DFT results

clean AlAs(110) surface, reaction AsH2C(CH3)3(g) → AsHC(CH3)3* + H* (dissociative adsorption; AsHC(CH3)3 goes to the Al atom and H to the As atom) at two bonded surface atoms (bare Al and bare As), 1.36 nm² cell by r2SCAN+rVV10 => TS distance between the As and Al atoms that become bonded 2.47 Å, TS distance between the H and As atoms that become bonded 1.75 Å, R(As-H) in the transition-state geometry, bond broken 1.90 Å, ν_i(TS), lower bound 649 cm⁻¹